DFT results

With r²SCAN, we obtain for GaAs (gallium arsenide) (F4̄3m, no. 216) (under (110)[001] shear, all other stress components relaxed) a distance between the Ga-As neighbours that the load stretches most (at 35% shear strain) of 2.907 Å.